Calculated properties

crystal  space group  theory  remark  net magnetic moment μ [μ_B/atom]
LiGe2N3  Cmc21  optB86b-vdW  -  0.0
Li₄InSbO₆  #5  r2SCAN  -  0.0
Ta₂CrB₂  #127  r2SCAN  -  0.0
La-123 (Ba₂LaCu₃O₇)  -  r2SCAN  -  0.0
Ca₃Ti₂O₇  #36  r2SCAN  -  0.0
CaMg₂Bi₂  #164  r2SCAN  -  0.0
Ba₄Bi₂O  #107  HSE06  -  0.0
LaGaTe₂  #26  HSE06  -  0.0
Y3Au4Ga7  Immm  r2SCAN  -  0.0
Pr₄Ge₂Cl₃  #164  rev-vdW-DF2  4f moments left out  0.0
K₄CuTeO₆  #2  r²SCAN+U  the magnetic order is undecided  0.0
NiP  Pbca  r²SCAN+rVV10  -  0.0
Ag₂HgSnTeSe₃  #8  HSE06  -  0.0
GdNiAl₂  #63  r2SCAN  -  1.8
Hf9Mo4B  P63/mmc  r²SCAN+rVV10  -  0.0
YZr₂Sn  #225  r²SCAN+rVV10  the magnetic order is undecided  0.2